Simulation summary

We ran HSE06 on r²SCAN geometries on crystalline InAlP2 (P-4m2) with 6.8×10²⁰ cm⁻³ of Cd impurities at 6.25% Al-site occupancy (long-range-ordered alloy, regularly spaced neutral dopants, constrained to the pristine r2SCAN cell, no SO coupling) (remark: not checked against measurements) and found that its free-hole density normalized to the dopant density (p/N_dop) is 1 and its computed forbidden energy gap of the dopant-free host is 2.267 eV.

We ran r²SCAN on an O atom (bonded to 2 In and 2 Ga; 3.46 Å from the defect) at interstitial H (charge +1; as a hydroxyl; nearest metals Ga at 2.3 Å, Ga at 2.4 Å, In at 2.5 Å, Ga at 3.0 Å and In at 3.0 Å) in amorphous In-Ga oxide (In:Ga = 1:2) (remark: not checked against measurements; a learned potential made the glass; without the cell's charged background, about 0.2 eV higher per unit of positive charge; with the core hole its sign may differ) and found that its initial-state oxygen 1s core-electron binding energy minus its mean value in the film without defects is -0.03 eV and its initial-state chemical shift of the O 1s XPS binding energy from the same atom's defect-free value is 0.28 eV.

We ran rev-vdW-DF2 on CH2C(CH2)NCHCHN surface species on a NiAl(100) slab with aluminum termination and found that its shortest C–Al bond length between adsorbate and surface is 2.06 Å, its shortest N–Al bond length between adsorbate and surface is 1.91 Å, its d_max(C-C) within the adsorbate is 1.46 Å and its longest C-N bond length in the adsorbate is 1.43 Å.

We ran harmonic transition-state theory on optB88-vdW//rev-vdW-DF2 on the reaction N2* → 2 N* on Si-terminated NbSi2(10-12) precovered with 5.9 N per nm² (1.53 nm² of surface per periodic cell) (remark: the same calculation in rev-vdW-DF2 missed its lab check on clean surfaces' barriers; the surface itself rearranges; the layer rearranges into a lower form than its reference; counts from the reactant's rearranged layer) and found that its log10(k_f/s⁻¹) at 200 °C is 5.8, its log10(k_f/s⁻¹) at 300 °C is 7.1, its log10(k_f/s⁻¹) at 400 °C is 8.0 and its 300 °C reverse rate constant per site at unit coverages, log10(k/s⁻¹) is -4.2.

When an ordered monolayer of the phosphonic acid C8H19O3P (R-PO(OH)2 → RPO3H* + ½ H2, R = octyl) on bare (111)-oriented platinum surface is calculated with BEEF-vdW on rev-vdW-DF2 geometries (remark: this kind of calculation missed its lab check; at one density or more, includes a rearrangement of the surface), the surface coverage that minimizes the energy per molecule (out of 3.75, 4.28 and 5) is 3.75 molecules/nm².

When a free-standing (111) film of 6 cation layers cut from monoclinic (P21/c) Hf0.5Zr0.5O2 (Hf and Zr in alternate planes, bare, doped with 2 N for O and 1 O vacancy per 49 Å² cell, dopants in the outermost cation layer) is calculated with r²SCAN on r²SCAN+rVV10 geometries (remark: the same calculation in r2SCAN+rVV10 missed its lab check), the dopant E_seg vs. mid-film position (favorable if negative) is -0.553 eV per N.

We ran r²SCAN + T-matrix and Boltzmann transport on hafnium replacing indium in IGZO [R3m, #160] (orientationally averaged, ordered configuration, +1 charge state, without scattering by free carriers) (remark: this method missed its lab check on dopants that give free carriers; the defect's scattering is probably a little low; the real, disordered material conducts heat much less well) and found that its defect density required to reduce the lattice thermal conductivity by 10% at 300 K is 8.3e+19 cm⁻³.

When the reaction Ni(iPr-dad)2* → Ni(CH3CH(CH3)NCHCHNC(CH3)CH3)(iPr-dad)* + H* on Ni(111) (iPr-dad: 1,4-diisopropyl-1,4-diazabutadiene) is calculated with harmonic transition-state theory on RPBE//rev-vdW-DF2 (remark: close to its periodic image, so may depend on the cell's size; the barrier may be far too high, as the path may not begin at the reactant's lowest pose), the 300 °C reverse rate constant per site at unit coverages, log10(k/s⁻¹) is -0.8.

We ran rev-vdW-DF2 on an ordered monolayer of the phosphonic acid C7H9O3P (R-PO(OH)2 → RPO3H* + H*, R = benzyl, H* on a surface anion) on bare GaN(10-10) (3.04 molecules per nm², 1 per cell) (remark: protons moved, so the layer isn't quite the equation's product) and found that its mean number of adsorbate–substrate bonds is 2 per molecule and its mean O_ads–Ga_surf bond length is 1.85 Å.

When Pmc2₁ MgZnO2 with an Mo-for-Mg substitution level of 3.12% (6.6×10²⁰ cm⁻³) (ordered alloy, periodic array of neutral dopants, at the undoped r2SCAN lattice, site symmetry 1, no spin-orbit coupling) is calculated with LAK on r²SCAN geometries (remark: not checked against measurements; another form is close in energy, and other methods may prefer it), the ΔE on doping (lowest sublevel of the split CB edge, majority spin) is -0.337 eV, the spectral weight of the lowest sublevel of the split conduction band edge (majority spin) is 20 %, the shift of the second-lowest majority-spin component of the split CBM relative to the undoped CBM is 0.020 eV and the spectral weight of level 2 (second-lowest in energy) of the split conduction band edge, majority spin is 78 %.

When an O atom (bonded to 1 In and 2 Ga; 3.03 Å from the defect) at an O vacancy (charge 0; the missing O was bonded to 2 In and 1 Ga; nearest metals In at 1.6 Å, Ga at 1.7 Å, In at 2.6 Å, In at 3.3 Å and In at 3.6 Å) in non-crystalline In-Ga oxide of metal composition In:Ga = 2:1 is calculated with r²SCAN (remark: not checked against measurements; a learned potential made the glass; with the core hole its sign may differ), the initial-state oxygen 1s core-electron binding energy minus its mean value in the film without defects is 0.10 eV and the initial-state chemical shift of the O 1s XPS binding energy from the same atom's defect-free value is -0.10 eV.

When sulfur replacing oxygen next to phosphorus replacing silicon in α-quartz silicon dioxide (charge 0, spin 1/2, about C1 symmetry, nucleus: P with 3 O at 1.59 to 1.63 Å and 1 S at 2.23 Å, part of the defect and with the most spin) is calculated with PBEsol on HSE06 geometries (remark: this charge is never the stable one; the isotropic part lacks core polarization; in a test radical the isotropic part was over 25% off the all-electron value), the isotropic hfcc a(³¹P) is 2675 MHz and the ³¹P dipolar HFC A_dip (A∥ = A_iso + 2A_dip) is 95.5 MHz.

When an ordered monolayer of the carboxylic acid C9H18O2 (R-COOH → RCOO* + ½ H2, R = octyl) on bare (111)-oriented rhodium surface (4.6 molecules per square nanometre, with 2 in the computational cell) is calculated with rev-vdW-DF2 (remark: this kind of calculation missed its lab check; such changes were mostly too negative), the work function change upon coating is -1.65 eV.

When a C atom (bonded to 1 H at 1.11 Å and 3 Si at 1.87 to 1.93 Å; bonded to the added H; 0.9 Å into the 4H-SiC from the interface at the Si face (0001) of 4H-SiC) at interstitial H (charge +1; 2.0 Å into the 4H-SiC from the interface at the Si face (0001) of 4H-SiC) in a stack of nitrided SiO2 film on the polar 4H-SiC surfaces is calculated with r²SCAN ΔSCF on HSE06 geometries (remark: atoms' shifts narrowly missed their lab check; one small model of the interface), the C 1s CLS vs. the mean BE inside defect-free 4H-SiC is 1.13 eV.

We ran r²SCAN on an O atom (bonded to 4 In; 3.17 Å from the defect) at interstitial H (charge -1; as a hydroxyl; nearest metals In at 2.5 Å, In at 2.6 Å, In at 2.6 Å, Ga at 2.7 Å and Zn at 3.0 Å) in amorphous oxide with a metal composition of In:Ga:Zn = 5:1:3 (remark: such values missed their lab check; a learned potential made the glass; it may ionize in a larger cell; metals trap two of the electrons, and in HSE06 such forms are almost never as stable as charge +1) and found that its ¹⁷O quadrupole coupling C_Q (eQV_zz/h) is -2.92 MHz and its electric-field-gradient (EFG) asymmetry η is 0.27.

We ran HSE06 on near-interface C_O plus H in an a-HfO2/a-InGaZnO4 stack (3.1 Å deep in a-InGaZnO4, measured from interface 1) (remark: one site in one model; the passivant doesn't stay bonded at the defect; its depth differs with its charge) and found that its total spin magnetization in charge state +6 is 1 Bohr magnetons and its max. Hirshfeld spin per atom (C, q = +6) is 0.52 Bohr magnetons.